Formula  Space group  Case  Functional  Remark  Result
trigonal Ta2N  P-31m  W diffusing by the vacancy mechanism, on Ta's site, paired with a vacancy of Ta  PBEsol on r²SCAN geometries  not checked against measurements  E_b(solute–vacancy), with E_b > 0 for attraction 0.21 eV
BCl adsorbed on W(110)  -  -  rev-vdW-DF2  -  net adsorbate charge (Bader partitioning of the electron density) -0.64 e; work-function difference between the surface with and without the adsorbate, one adsorbate per 1.14 nm² 0.25 eV; upper end of the adsorbate's harmonic vibrational spectrum 827 cm-1
W monomer on Cu(111) with a quarter of the first-layer atoms replaced by Zn  -  -  r²SCAN+rVV10  the added element's arrangement is assumed  d_min(adatom–Cu) at the lowest-energy adsorption site 2.48 Å; Δz from the clean surface's topmost atom, at the most stable binding site 1.80 Å; QTAIM (Bader) charge at the minimum-energy site 0.25 e; abs(μ_spin) on the adatom (Hirshfeld, lowest site) 3.55 Bohr magnetons
amorphous TiO2 with 4.1 OH per nm²  -  MoOCl4 adsorbed, 1.46 nm² cell  HSE06-D3(BJ)//r²SCAN+rVV10  not checked against measurements; one patch of a glass that a learned potential made  adsorption energy for molecular (undissociated) adsorption, negative if favorable -1.35 eV